NiRuAl3 [Cmmm] was studied in DFT-r2SCAN, where its a equals 4.230 Å, its cell length b equals 14.61 Å, its lattice constant c equals 4.240 Å, its theoretical density equals 6.102 g/cc and its average nearest-neighbor distance equals 2.494 Å.
Within DFT-r2SCAN, Ag1 Se4 Si1 Tl1 [No. 82] is found to have a theoretical density of 5.877 g/cc, an average nearest-neighbor distance of 2.403 Å, an a of 5.791 Å, a lattice constant c of 11.06 Å and a mean Tl-site bond distance (CN = 4) of 2.706 Å.
C<sub>16</sub>H<sub>6</sub>Cl<sub>2</sub>N<sub>4</sub> [No. 14] (at 4 GPa) was studied in r²SCAN+D3(BJ), where its calculated band gap equals 1.3 eV.
Within r²SCAN+D3(BJ), CaBaP2Te3Se3 [P1] is found to have a m<sub>e</sub>* of 0.65 m_0.
Within DFT-PBEsol, Ag2 Au1 Sb4 [No. 12] (-1% biaxial strain in the (001) plane) is found to have an atomic volume of 24 Å^3/atom.
Within LDA+U, ordered SrCd<sub>0.5</sub>Zn<sub>0.5</sub>OS [No. 156] is found to have a m<sub>e</sub>* of 0.26 m_0.
C<sub>5</sub>H<sub>6</sub>N<sub>2</sub>O<sub>4</sub> [No. 2] (+3% biaxial strain in the (010) plane) was studied in rVV10, where its strain-induced change in total energy equals 1.027 meV per atom and its direction-averaged in-plane stress σ<sub>ip</sub> (positive for tension) equals 0.537 GPa.
C<sub>32</sub>H<sub>34</sub>N<sub>2</sub>O<sub>2</sub>S<sub>2</sub> [No. 2] (at 1.5 GPa) was studied in DD-PBE0, where its calculated lowest direct band-gap energy E<sub>dir</sub> equals 2.282 eV.
Within DFT-HSE06, ordered In<sub>0.3</sub>Ga<sub>0.3</sub>Al<sub>0.4</sub>P<sub>0.6</sub>As<sub>0.4</sub> [No. 8] (on the lattice of In3Ga3Al4P6Sb4) is found to have a calculated lowest direct band-gap energy E<sub>dir</sub> of 1.145 eV.
Within DD-r²SCANH, ordered GaSe<sub>0.75</sub>S<sub>0.25</sub> [No. 8] (Cm order with 50% unlike pairs) is found to have a calculated band gap of 2.5 eV.
Within DFT-HSE06, Co5 Zr1 [No. 191] (remark: doubtful; without LO-TO splitting) is found to have a top zone-centre optical mode of 337 1/cm.
Ge2 Hf3 Ni3 Si1 [No. 189] was studied in PET-OMat-S (machine-learned potential), where its wavenumber of the lowest-lying optical phonon at the Brillouin zone centre (negative if imaginary) equals 74.02 1/cm.
Ba4CdO5 [I4/m] (on the lattice of Ba4SrO5) was studied in DFT-r2SCAN (remark: doubtful), where its orientationally averaged effective hole mass (harmonic average) equals 1.141 m_0.
Ga2 Ir2 Mg1 Ni1 Zr3 [No. 38] was studied in SevenNet-0 (machine-learned potential), where its atomic volume equals 17 Å^3/atom.
Within rev-vdW-DF2, FeWO4Cl [Pmmn] (spins 90° spiral) is found to have a magnetic moment of 0.0 μB/atom.
Within DFT-r2SCAN, Al2 La1 Li3 [No. 191] (+1% uniaxial strain along [11-20], other dimensions held) is found to have an average nearest-neighbor distance of 2.883 Å, a shortest center-to-vertex distance in the Al coordination polyhedron of 2.860 Å and a longest Al bond length in the first coordination shell of 3.265 Å.
Within rSCAN, ε-niobium mononitride (remark: doubtful: differences from other cells or methods may come from unequal k-meshes, smearings or other settings) is found to have a DOS near E<sub>F</sub> (about ±0.2 eV) of 0.565 states/eV per atom.
MgHg2ZnTe4 [R3m] was studied in MACE-MPA-0 (machine-learned potential), where its formation energy equals -0.4 eV/atom.
Within DFT (LDA), C<sub>6</sub>H<sub>5</sub>ClN<sub>2</sub> [No. 2] (remark: doubtful) is found to have a m<sub>e</sub>* of 7.48 m_0.
Mo1 S2 Te2 Ti1 [No. 187] (on the lattice of ZrMoS2Te2) was studied in rev-vdW-DF2, where its magnetic moment equals 0.0 μB/atom.
C<sub>4</sub>H<sub>5</sub>N<sub>3</sub>O<sub>2</sub> [No. 1] was studied in DFT (LDA), where its orientationally averaged effective hole mass (harmonic average) equals 1.732 m_0.
zinc-blende ZnPo was studied in DFT (LDA), where its polycrystalline P-wave velocity equals 2.927 km s⁻¹, its v<sub>t</sub> (polycrystal) equals 1.438 km s⁻¹ and its θ<sub>D</sub> from elastic constants equals 153.1 K.
Zn3Hg2STe4 [R3m] (on the lattice of Cd3Hg2STe4) was studied in DFT-HSE06, where its calculated band gap equals 0.4 eV.
Within r²SCAN+D3(BJ), Hf1 Se10 Sn4 [No. 164] (+0.75% biaxial strain in the (0001) plane) is found to have an atomic volume of 26 Å^3/atom.
Within r²SCAN+rVV10, Mn1 Se4 Si1 [No. 12] is found to have a K<sub>0</sub> of 36 GPa.
ZrPtS4 [P2/m] (+0.5% uniaxial strain along [001]) was studied in PET-OMat-S+D3(BJ) (machine-learned potential), where its strain-induced change in total energy equals 0.132 meV per atom and its uniaxial normal stress (compression negative) equals 0.422 GPa.
Within DFT-HSE06, Cd5 Mg1 Te6 [No. 21] is found to have a m<sub>e</sub>* of 0.12 m_0.
Within MACE-MPA-0 (machine-learned potential), C1 Mo2 Pr1 Si2 [No. 123] (-0.75% biaxial strain in the (001) plane) is found to have a strain-induced change in total energy of 2.413 meV per atom and a direction-averaged in-plane stress σ<sub>ip</sub> (positive for tension) of -3.209 GPa.
Within DFT-HSE06, Pd1 V4 [No. 69] is found to have a calculated band gap of 0.0 eV.
LuCu2O4 [I41/a] (+2% uniaxial strain along [001]) was studied in DFT-PBEsol, where its magnetic moment equals 0.1 μB/atom.
Ga1 N2 Y1 [No. 164] was studied in r²SCAN+D3(BJ), where its calculated lowest direct band-gap energy E<sub>dir</sub> equals 2.454 eV.
SC16 GaAs [Pa-3] (-3% uniaxial strain along [111]) was studied in Tersoff (force field), where its strain-induced change in total energy equals -1.380 meV per atom and its uniaxial normal stress (compression negative) equals 1.174 GPa.